Computed values

compound & symmetry & theory & shear modulus G [GPa] & Young's modulus [GPa] \\
\hline
Sr2IrO5 & Pnma & r2SCAN & 56 & 142 \\
LaYAu3 & P4/nmm & r2SCAN & 27 & 74 \\
PbY2O2 & I4/mmm & PBEsol & 35 & 88 \\
CaSnF6 & R-3 & r2SCAN & 13 & 24 \\